- (100)-oriented Mn$_{3}$Ga$_{2}$Al surface in #65, 3.8 Å thick: HSE06 hybrid DFT workfunction 4.1 eV
- Sr$_{2}$AlGeP in #11: r²SCAN+SOC computed bandgap energy 0.4 eV
- MnCo2Ge in Fm-3m, Fe substituting for Ge, 1 in 8: r2SCAN meta-GGA substitution energy E$_{sub}$ 0.4 eV
- Y$_{10}$Sn$_{3}$As$_{3}$ in #189, neutral arsenic monovacancy (VAs), 32-site supercell: r2SCAN meta-GGA mean outward NN displacement Δr around the defect 0.036 Å, maximum host-atom displacement 0.146 Å
- (100)-oriented SrFeB surface in #129, 9.2 Å thick: HSE06 hybrid DFT (remark: doubtful) workfunction 2.8 eV
- (010)-oriented Pb$_{4}$SnSSe$_{4}$ surface in #12, 6.4 Å thick: HISS (remark: doubtful: it includes the strain energy of another functional's geometry) surface energy σ 0.6 J/m2
- CuSbSnS$_{4}$ in #74, neutral hydrogen at an interstitial site (H$_\text{i}$), 28-site supercell: GGA-PBEsol near-Fermi-level density of states (DOS, window half-width ≈ 0.4 eV) 0.220 states/eV per atom
- Ta$_{5}$Ru$_{3}$ in #123: GGA-PBEsol near-Fermi-level density of states (DOS, window half-width ≈ 0.2 eV) 1.077 states/eV per atom
- normal spinel NiAl$_{2}$O$_{4}$, substitutional magnesium on the nickel site (MgNi), 1 out of 4: GGA-PBEsol unit-cell parameter a 8.079 Å, ⟨d$_{NN}$⟩ (dopant site, 4-fold coordination) 1.946 Å, atomic volume change ΔΩ/Ω$_{0}$ 0.371 %
- FeNiTe, sheet: HSE06 hybrid DFT (remark: doubtful: the cell's symmetry or starting geometry may have kept it from a lower structure) workfunction 4.6 eV
- Ca2RhAl3 in P63/mmc, (10-10) surface, 4.8 Å film: r2SCAN meta-GGA workfunction 2.9 eV
- NbW3Se7Te in P3m1, neutral Se vacancy (site 3 of 7), 48-atom cell, from the pure elements: r²SCAN+rVV10 ΔE$_{f}$ 3.7 eV
- ordered W$_{2}$O$_{3}$I$_{2.5}$Br$_{1.5}$ in #1: r²SCAN+rVV10 mass per unit volume 6.352 g/cc, average nearest-neighbor distance 2.226 Å, unit-cell parameter a 7.454 Å, b 8.394 Å, unit-cell edge length c 9.093 Å, average I nearest-neighbor distance 2.746 Å
- ordered Cd$_{0.5}$Zn$_{0.5}$Se$_{0.5}$Te$_{0.5}$ in #24, substitutional bismuth on the selenium site (BiSe) (site 2 of 2), 1 out of 8: GGA-PBEsol computed electronic gap between occupied and empty levels 0.000 eV
- Sr2TiAlO6 in Fm-3m, neutral missing titanium atom (v_Ti), supercell of 40 atoms: AM05 near-Fermi-level density of states (DOS, window half-width ≈ 0.4 eV) 0.754 states/eV per atom
- Ti$_{4}$RhPd in #123: r2SCAN meta-GGA unit-cell parameter a 3.064 Å, unit-cell edge length c 9.953 Å